DFT results

Calculations on Be3CoO4 (I-42m) with r2SCAN+rVV10 yield a CBM effective mass of 1.03 mₑ.

Calculations on I2SSb2Se (P2_1/m) with PET-MAD-S 1.6+D3(BJ) (machine-learned potential) (remark: without LO-TO splitting) yield a highest-frequency Γ mode without LO–TO splitting of 316 cm⁻¹.

With DFT-r2SCAN, we obtain for Al3CoCuNi (Amm2) a unit-cell edge length a of 2.846 Å, a length of lattice vector b of 4.083 Å, a lattice parameter c of 12.31 Å, a density ρ of 6.087 g/cm^3 and a mean nearest-neighbor separation of 2.464 Å.

Calculations on Al3Co14Eu2 (R-3m) with PBE+U yield an enthalpy of formation of 0.0 eV per atom.

With DFT-PBE, we obtain for ReSe4Ta (P-6m2) (remark: doubtful: it includes the strain energy of another functional's geometry) an enthalpy of formation of -0.4 eV per atom.

Calculations on HfO6PbSr2 (Fm-3m) (at 1.5 GPa) with DFT-PBEsol (remark: doubtful) yield a direction-averaged hole mass mh (harmonic mean) of 1.203 mₑ.

With HSE06@PBE, we obtain for Na3AsS4 (P-421c) (at 3 GPa) a calculated electronic band gap of 2.3 eV.

Calculations on ordered HgS0.25Se0.75 (P3m1) (on the lattice of Cd4SSe3) with PET-OMat-S (machine-learned potential) yield a lowest zone-center optical phonon frequency (negative if imaginary) of 19.60 cm⁻¹.

With PW91, we obtain for PdNi3GeSi3 (Pm) a density of states within about 0.2 eV of the Fermi energy of 0.276 states/eV per atom.

With DFT-PBE, we obtain for a free-standing 2D crystal of Cl2Zn (-2% biaxial strain in its plane) a mean nearest-neighbor separation of 2.470 Å, a thickness d from the bottommost to the topmost atom of 2.800 Å, a shortest Zn–neighbor distance in the first coordination shell of 2.470 Å and a longest Zn–X distance (X = first-shell neighbor) of 2.470 Å.

With DFT-r2SCAN, we obtain for BiSbSeTe2 (Cm) (+3% biaxial strain in the (001) plane) a calculated electronic band gap of 0.2 eV.

With PET-OMat-S+D3(BJ) (machine-learned potential), we obtain for ordered W0.25Mo0.75S2 (Pmm2) a G_Hill of 36.81 GPa, a Hill-averaged Young's modulus of 91.64 GPa and a VRH Poisson's ratio of 0.245.

With DFT-PBE, we obtain for Hf2O7SSi2 (Cm) a volume of 13 Å3/atom.

Calculations on Si4TiV (Amm2) with MS2 yield a density of states within about 0.2 eV of the Fermi energy of 0.444 states/eV per atom.

With PET-OMat-S (machine-learned potential), we obtain for AgCoF6K2 (Fm-3m) a polycrystalline P-wave velocity of 4.205 km/s, a vt (polycrystal) of 1.915 km/s and a Debye temperature from elastic wave velocities of 258.5 K.

Calculations on Hf2O9Pb3Ti (Pm) with DFT-r2SCAN yield a density ρ of 9.453 g/cm^3, a mean nearest-neighbor separation of 2.058 Å, a unit-cell edge length a of 4.166 Å, a length of lattice vector b of 4.061 Å, a cell angle beta (conventional cell) of 90.85 ° and an average Hf-site bond length (6 nearest neighbors) of 2.075 Å.

With PW91, we obtain for simple cubic Sb (remark: doubtful) a density of states within about 0.2 eV of the Fermi energy of 0.498 states/eV per atom.

Calculations on Cs2I6Sn (Fm-3m) (+2% uniaxial strain along [001]) with DFT (LDA) (remark: without LO-TO splitting) yield a highest-frequency Γ mode without LO–TO splitting of 164 cm⁻¹.

Calculations on BIn4P5 (Cm) (+2% biaxial strain in the (001) plane) with DFT-PBEsol yield a calculated electronic band gap of 0.3 eV.

Calculations on tetragonal HfO2 (+3% uniaxial strain along [001]) with HSE06@PBE yield a calculated electronic band gap of 6.5 eV. Experimentally, HfO2 (phase not stated) has a band gap of 5.6 eV (approximate, gate dielectric).

With DFT-PBEsol, we obtain for Ag2BaO2 (I4_1/amd) (on the lattice of SrAg2O2) a lowest zone-center optical phonon frequency (negative if imaginary) of 19.69 cm⁻¹.

With MS2, we obtain for InO4V (I4_1/a) (on the lattice of LuVO4) a calculated electronic band gap of 2.0 eV.

Calculations on AuGaSeTe (R3m) with BLYP yield a density of states within about 0.2 eV of the Fermi energy of 0.246 states/eV per atom and a ⟨vF⟩ of 2.914 10⁵ m/s.

Calculations on Co3RuSi8 (R-3m) with DFT-r2SCAN yield an enthalpy of formation of -0.4 eV per atom.